Within r2SCAN, against HSE06's band edges, a substitutional beryllium impurity at the aluminum site in wurtzite AlN in P63mc is found to have a distance of the deepest charge transition level from the closer band edge of 1.33 eV, an acceptor energy level EA measured from the top of the valence band of 1.33 eV and a classical capture barrier of 2.17 eV.